{"formula": "InGaAlSb3", "sg": "Imm2", "case": "biaxially strained by +2% in the (100) plane, cell otherwise fixed", "xc": "PET-OMat-S (machine-learned potential)", "remark": "without LO-TO splitting", "highest zone-center phonon [cm⁻¹]": 294}
{"formula": "Co2AgCu2", "sg": "R-3m", "case": "+2.4% biaxial strain in the (0001) plane, other dimensions held", "xc": "PBE", "calculated band gap [eV]": 0.00}
{"formula": "TaW6", "sg": "I4/mmm", "case": "-1.5% equibiaxial strain in (001)", "xc": "PBE", "energy relative to the unstrained cell [meV/atom]": 12.80, "mean in-plane stress, positive in tension [GPa]": -8.363}
{"formula": "ordered W0.75Mo0.25Se2", "sg": "Imm2", "case": "biaxially strained by +1% in the (001) plane, cell otherwise fixed", "xc": "PBE+D3(BJ)", "mean distance to the nearest neighbour [Å]": 2.534, "shortest distance from Se to its first shell of neighbours [Å]": 2.530, "longest distance from Se to its first shell of neighbours [Å]": 2.542}